Calculated properties

Calculations on SrSn3Se4 in Pm with r2SCAN+rVV10 yield a shear modulus of 19.6 GPa, a Young's modulus of 49.1 GPa, a Poisson ratio of 0.25, a density of 5.69 g/cm³, a hydrostatic bulk modulus of 31.4 GPa and a universal anisotropy index of 2.0.
Calculations on Sn9SrY2 in P4/mmm with r²SCAN yield a shear modulus of 21.5 GPa, a Young's modulus of 57.2 GPa, a Poisson ratio of 0.33, a density of 6.91 g/cm³, a hydrostatic bulk modulus of 55.9 GPa and a universal anisotropy index of 0.82.
Calculations on As2Hf3Sb2Ti in P3m1 with r²SCAN yield a shear modulus of 64.2 GPa, a Young's modulus of 163 GPa, a Poisson ratio of 0.27, a density of 9.64 g/cm³, a hydrostatic bulk modulus of 117 GPa and a universal anisotropy index of 1.1.
With r²SCAN, we obtain for Ni3Si4Zr2 in Cmce a shear modulus of 104 GPa, a Young's modulus of 263 GPa, a Poisson ratio of 0.26, a density of 6.42 g/cm³, a hydrostatic bulk modulus of 184 GPa and a universal anisotropy index of 0.07.
With r²SCAN, we obtain for ordered Sr0.2Ca0.8S in C2/m a shear modulus of 40.9 GPa, a Young's modulus of 99.7 GPa, a Poisson ratio of 0.22, a density of 2.83 g/cm³, a hydrostatic bulk modulus of 59.1 GPa and a universal anisotropy index of 0.26.
With r²SCAN, we obtain for DyFeSi in P4/nmm a shear modulus of 49.3 GPa, a Young's modulus of 126 GPa, a Poisson ratio of 0.28, a density of 7.58 g/cm³, a hydrostatic bulk modulus of 94.9 GPa and a universal anisotropy index of 0.69.
With r²SCAN, we obtain for Na4Zr2Ge3O12 in R-3c a shear modulus of 50.9 GPa, a Young's modulus of 129 GPa, a Poisson ratio of 0.27, a density of 3.91 g/cm³, a hydrostatic bulk modulus of 89.6 GPa and a universal anisotropy index of 0.27.
Calculations on hexagonal Ge2Sb2Te5 in P-3m1 with r2SCAN+rVV10 yield a shear modulus of 26.3 GPa, a Young's modulus of 63.7 GPa, a Poisson ratio of 0.21, a density of 6.34 g/cm³, a hydrostatic bulk modulus of 35.1 GPa and a universal anisotropy index of 1.3. Measurements on it find a density of 6.441 g/cm³ (trigonal, X-ray density) and a bulk modulus of 44 GPa (trigonal, 298 K, Birch-Murnaghan fit, K' fixed at 4, high-pressure X-ray diffraction).
With r²SCAN, we obtain for CaZn3Ga in I4mm a shear modulus of 29.7 GPa, a Young's modulus of 77.3 GPa, a Poisson ratio of 0.30, a density of 5.45 g/cm³, a hydrostatic bulk modulus of 64.4 GPa and a universal anisotropy index of 0.33.
Calculations on C11H10N2O in Cc with r2SCAN+rVV10 yield a shear modulus of 6.8 GPa, a Young's modulus of 17.4 GPa, a Poisson ratio of 0.29, a density of 1.49 g/cm³, a hydrostatic bulk modulus of 12.9 GPa and a universal anisotropy index of 2.4.
With r²SCAN, we obtain for ZnMoN2 in P63mc a shear modulus of 125 GPa, a Young's modulus of 323 GPa, a Poisson ratio of 0.29, a density of 7.49 g/cm³, a hydrostatic bulk modulus of 253 GPa and a universal anisotropy index of 1.3.
With r2SCAN+rVV10, we obtain for As2Se4Sr in P1 a shear modulus of 9.0 GPa, a Young's modulus of 23.7 GPa, a Poisson ratio of 0.32, a density of 4.60 g/cm³, a hydrostatic bulk modulus of 22.0 GPa and a universal anisotropy index of 4.2.
Calculations on AgAlSe4Zn2 in I-42m with r²SCAN yield a shear modulus of 23.9 GPa, a Young's modulus of 63.7 GPa, a Poisson ratio of 0.33, a density of 5.10 g/cm³, a hydrostatic bulk modulus of 62.6 GPa and a universal anisotropy index of 0.77.
With r²SCAN, we obtain for InPd12Y4 in Im-3m a shear modulus of 29.2 GPa, a Young's modulus of 81.7 GPa, a Poisson ratio of 0.40, a density of 9.47 g/cm³, a hydrostatic bulk modulus of 134 GPa and a universal anisotropy index of 0.01.
With r²SCAN, we obtain for Ge4MnRh3Y2 in P-4m2 a shear modulus of 39.6 GPa, a Young's modulus of 108 GPa, a Poisson ratio of 0.36, a density of 7.78 g/cm³, a hydrostatic bulk modulus of 131 GPa and a universal anisotropy index of 0.25.
Calculations on AgCu2Mg2Sc2Zn in P-4m2 with r²SCAN yield a shear modulus of 38.9 GPa, a Young's modulus of 101 GPa, a Poisson ratio of 0.30, a density of 5.33 g/cm³, a hydrostatic bulk modulus of 82.0 GPa and a universal anisotropy index of 1.1.
With r²SCAN, we obtain for Ta4TiW5 in P4/mmm a shear modulus of 65.5 GPa, a Young's modulus of 180 GPa, a Poisson ratio of 0.38, a density of 16.9 g/cm³, a hydrostatic bulk modulus of 243 GPa and a universal anisotropy index of 0.08.
With r2SCAN+rVV10, we obtain for Zn2P2S6 (zinc hexathiohypodiphosphate) in C2/m a shear modulus of 20.8 GPa, a Young's modulus of 52.4 GPa, a Poisson ratio of 0.26, a density of 3.23 g/cm³, a hydrostatic bulk modulus of 27.9 GPa and a universal anisotropy index of 5.4. In experiments on Zn2P2S6 (C2/m), the density is 3.24 g/cm³ (monoclinic, calculated from lattice parameters, X-ray).
With r2SCAN+rVV10, we obtain for S2Ta3Te4 in C2/m a shear modulus of 24.8 GPa, a Young's modulus of 60.0 GPa, a Poisson ratio of 0.21, a density of 8.22 g/cm³, a hydrostatic bulk modulus of 27.0 GPa and a universal anisotropy index of 3.2.
With r²SCAN, we obtain for ordered AgIn0.5Ga0.5 in R3m a shear modulus of 9.0 GPa, a Young's modulus of 25.9 GPa, a Poisson ratio of 0.44, a density of 8.79 g/cm³, a hydrostatic bulk modulus of 73.4 GPa and a universal anisotropy index of 32.
Calculations on Cu2InSeS2 in Cc with r²SCAN yield a shear modulus of 23.2 GPa, a Young's modulus of 63.1 GPa, a Poisson ratio of 0.36, a density of 5.12 g/cm³, a hydrostatic bulk modulus of 74.0 GPa and a universal anisotropy index of 1.2.
With r²SCAN, we obtain for Ge3Mg4Sr in P4/mmm a shear modulus of 43.1 GPa, a Young's modulus of 102 GPa, a Poisson ratio of 0.18, a density of 3.70 g/cm³, a hydrostatic bulk modulus of 53.5 GPa and a universal anisotropy index of 0.08.
Calculations on FeMgSn4 in I4/mcm with r²SCAN yield a shear modulus of 36.8 GPa, a Young's modulus of 90.6 GPa, a Poisson ratio of 0.23, a density of 6.94 g/cm³, a hydrostatic bulk modulus of 55.9 GPa and a universal anisotropy index of 0.18.
With r²SCAN, we obtain for Y3SiS2 in Immm a shear modulus of 58.1 GPa, a Young's modulus of 142 GPa, a Poisson ratio of 0.22, a density of 4.39 g/cm³, a hydrostatic bulk modulus of 84.2 GPa and a universal anisotropy index of 0.59.
Calculations on BaCuGa2 in R-3m with r²SCAN yield a shear modulus of 28.9 GPa, a Young's modulus of 73.1 GPa, a Poisson ratio of 0.27, a density of 5.94 g/cm³, a hydrostatic bulk modulus of 51.9 GPa and a universal anisotropy index of 1.2.
Calculations on Li2O20P4U3 in P-1 with r²SCAN yield a shear modulus of 27.8 GPa, a Young's modulus of 70.0 GPa, a Poisson ratio of 0.26, a density of 4.72 g/cm³, a hydrostatic bulk modulus of 46.8 GPa and a universal anisotropy index of 1.9.
Calculations on Al2Nb2Ti in P4/mbm with r²SCAN yield a shear modulus of 103 GPa, a Young's modulus of 251 GPa, a Poisson ratio of 0.22, a density of 5.62 g/cm³, a hydrostatic bulk modulus of 150 GPa and a universal anisotropy index of 0.43.
Calculations on ZnS (zinc(II) sulfide) in P3m1 with r²SCAN yield a shear modulus of 35.6 GPa, a Young's modulus of 92.9 GPa, a Poisson ratio of 0.30, a density of 4.13 g/cm³, a hydrostatic bulk modulus of 78.4 GPa and a universal anisotropy index of 0.17. In the lab, ZnS (F-43m) shows a Young's modulus of 74.5 GPa (Cleartran). In the lab, ZnS (cubic, F-43m) shows a bulk modulus of 76.5 GPa (single crystal, 293 K, from single-crystal elastic constants). In the lab, ZnS (phase not stated) shows a Poisson's ratio of 0.29 (FLIR grade) and a density of 4.09 g/cm³ (298 K, CVD). In the lab, ZnS (sphalerite, F-43m) shows a shear modulus of 31.5 GPa (298 K).
With r²SCAN, we obtain for Al4BaO7 in Pmn21 a shear modulus of 40.0 GPa, a Young's modulus of 93.4 GPa, a Poisson ratio of 0.17, a density of 3.66 g/cm³, a hydrostatic bulk modulus of 46.9 GPa and a universal anisotropy index of 0.13.
Calculations on CeOsSi3 in I4mm with r²SCAN yield a shear modulus of 71.4 GPa, a Young's modulus of 179 GPa, a Poisson ratio of 0.26, a density of 7.77 g/cm³, a hydrostatic bulk modulus of 122 GPa and a universal anisotropy index of 0.05.
With r²SCAN, we obtain for CaMg2Cu in Cmcm a shear modulus of 21.0 GPa, a Young's modulus of 53.8 GPa, a Poisson ratio of 0.28, a density of 2.76 g/cm³, a hydrostatic bulk modulus of 40.4 GPa and a universal anisotropy index of 1.2.
Calculations on Ag2GaS4Zn in I-4 with r²SCAN yield a shear modulus of 18.2 GPa, a Young's modulus of 50.1 GPa, a Poisson ratio of 0.38, a density of 4.67 g/cm³, a hydrostatic bulk modulus of 68.3 GPa and a universal anisotropy index of 1.3.